Calculated properties

At the CCSD(T)//ωB97X-D3(BJ) level, the gas-phase dissociative ionization e⁻ + SiH3CH2SiH2Me → SiH2Me⁺ + CH2SiH3 + 2 e⁻ (parent molecule: 1,3-disilabutane) (remark: not checked against measurements) shows a 0 K thermochemical threshold energy of 11.15 eV.
At the B2GP-PLYP-D3(BJ)//ωB97X-D3(BJ) level, the gas-phase dissociative electron attachment e⁻ + SnH(vinyl) → Sn(vinyl) + H⁻ (remark: not checked against measurements) shows a 0 K thermochemical threshold energy of 2.02 eV.
At the CCSD(T)//ωB97X-D3(BJ) level, the gas-phase DI process e⁻ + Te(OH)$_2$ → 2e⁻ + Te(OH)⁺ + OH (remark: not checked against measurements) shows a 0 K thermochemical threshold energy of 11.48 eV.
At the r2SCAN-D4//ωB97X-D3(BJ) level, dissociative electron capture by gaseous HfH$_2$Cl$_2$ to give HfHCl$_2$ + H⁻ (remark: not checked against measurements) shows a 0 K thermochemical threshold energy of 2.53 eV.
According to r2SCAN-D4//ωB97X-D3(BJ), the gas-phase ion-pair formation e⁻ + Ta(OMe)3 → Ta(OMe)2⁺ + OCH3⁻ + e⁻ (remark: not checked against measurements; a ground state's spin is unsure) has a 0 K thermochemical threshold energy of 9.64 eV.
According to PBE0-D3(BJ)//ωB97X-D3(BJ), the gas-phase dissociative ionization e⁻ + IMe → C5H7N2 (SMILES [CH2]n1[c-][n+](C)cc1) + H⁺ + 2 e⁻ (parent molecule: 1,3-dimethylimidazol-2-ylidene) has a 0 K thermochemical threshold energy of 17.53 eV.
At the r2SCAN-D4//ωB97X-D3(BJ) level, the gas-phase ion-pair formation e⁻ + SiMe(NH2)2 → Si(NH2)2⁺ + CH3⁻ + e⁻ (remark: not checked against measurements) shows a 0 K thermochemical threshold energy of 9.81 eV.
According to CCSD(T)//ωB97X-D3(BJ), the gas-phase dissociative ionization e⁻ + RhBr(CO)3 → RhBr(CO)2⁺ + CO + 2 e⁻ (remark: not checked against measurements) has a 0 K thermochemical threshold energy of 10.60 eV.
At the ωB97M-V//ωB97X-D3(BJ) level, the gas-phase dissociative ionization e⁻ + Al(NMe2)2 → Al(NMe2)⁺ + NMe2 + 2 e⁻ (remark: not checked against measurements; unsure, as CCSD(T) disagrees) shows a 0 K thermochemical threshold energy of 9.50 eV.
At the PBE0-D3(BJ)//ωB97X-D3(BJ) level, the gas-phase dissociative ionization e⁻ + TeCl(NEtMe) → TeCl⁺ + NEtMe + 2 e⁻ (remark: not checked against measurements) shows a 0 K thermochemical threshold energy of 10.73 eV.
According to CCSD(T)//ωB97X-D3(BJ), the gas-phase ion-pair formation e⁻ + MgH(NEtMe) → MgH⁻ + NEtMe⁺ (rearranged) + e⁻ (remark: not checked against measurements) has a 0 K thermochemical threshold energy of 7.44 eV.
According to r2SCAN-D4//ωB97X-D3(BJ), the gas-phase ion-pair formation e⁻ + SiF3Br → SiF2Br⁺ + F⁻ + e⁻ (remark: not checked against measurements) has a 0 K thermochemical threshold energy of 11.88 eV.
At the r2SCAN-D4//ωB97X-D3(BJ) level, the gas-phase electron-impact dissociative ionization Co(CO)(NO)(PF$_3$) + e⁻ → NO⁺ + Co(CO)(PF$_3$) + 2e⁻ (remark: not checked against measurements; the double hybrid and the other functionals disagree) shows a 0 K thermochemical threshold energy of 12.26 eV.
At the ωB97M-V//ωB97X-D3(BJ) level, the gas-phase reaction e + TiCl$_4$ → TiCl$_3$ + Cl⁺ + 2e (remark: not checked against measurements) shows a 0 K thermochemical threshold energy of 16.60 eV.
At the CCSD(T)//ωB97X-D3(BJ) level, gas-phase dissociative attachment (e + WCl$_3$(NH$_2$) → NH$_2$⁻ + WCl$_3$) (remark: not checked against measurements) shows a 0 K thermochemical threshold energy of 2.82 eV.
According to B2GP-PLYP-D3(BJ)//ωB97X-D3(BJ), the gas-phase ion-pair formation e⁻ + Nb(O)Me2 → NbMe2⁺ + O⁻ + e⁻ (remark: not checked against measurements) has a 0 K thermochemical threshold energy of 13.18 eV.
At the r2SCAN-D4//ωB97X-D3(BJ) level, the process e⁻ + Sn(OH)$_4$ → Sn(OH)$_3$⁻ + OH (DEA, gas phase) (remark: not checked against measurements) shows a 0 K thermochemical threshold energy of 0.72 eV.
At the PBE0-D3(BJ)//ωB97X-D3(BJ) level, the gas-phase ion-pair formation e⁻ + Ge(O)Me → GeMe⁺ + O⁻ + e⁻ (remark: not checked against measurements) shows a 0 K thermochemical threshold energy of 10.21 eV.
According to PBE0-D3(BJ)//ωB97X-D3(BJ), the gas-phase dissociative electron attachment e⁻ + POBr2 → PBr2 + O⁻ (remark: not checked against measurements) has a 0 K thermochemical threshold energy of 3.41 eV.
At the r2SCAN-D4//ωB97X-D3(BJ) level, the gas-phase dissociative ionization e⁻ + AlMe3(CO) → AlMe3⁺ + CO + 2 e⁻ (remark: not checked against measurements) shows a 0 K thermochemical threshold energy of 9.03 eV.
At the ωB97M-V//ωB97X-D3(BJ) level, the gas-phase dissociative ionization e⁻ + MoCl4(PMe3)2 → MoCl4(PMe3)⁺ + PMe3 + 2 e⁻ (remark: not checked against measurements) shows a 0 K thermochemical threshold energy of 9.51 eV.
At the B2GP-PLYP-D3(BJ)//ωB97X-D3(BJ) level, ion-pair production in the gas phase (e + RuCl2Br → RuClBr⁺ + Cl⁻ + e) (remark: not checked against measurements) shows a 0 K thermochemical threshold energy of 8.44 eV.
At the r2SCAN-D4//ωB97X-D3(BJ) level, the gas-phase dissociative electron attachment e⁻ + In(hmds) → In⁻ + hmds (hmds: bis(trimethylsilyl)amido) (remark: not checked against measurements; an atom's spin-orbit lowering may be too small) shows a 0 K thermochemical threshold energy of 2.90 eV.
According to PBE0-D3(BJ)//ωB97X-D3(BJ), dissociative electron capture by gaseous TaCl$_2$(NH$_2$) to give TaCl(NH$_2$) + Cl⁻ (remark: not checked against measurements; a ground state's spin is unsure) has a 0 K thermochemical threshold energy of 1.43 eV.